DFT results

crystal & space group & theory & result \\
\hline
PbZn(BO₃)₂ & P2₁/c & DFT (r2SCAN) & calculated E_g (direct) 1.32 eV; calculated band gap including spin-orbit coupling 1.35 eV \\
MgHfSi₂Te₆ & R3 & hybrid DFT (HSE06) & calculated E_g (direct) 1.99 eV \\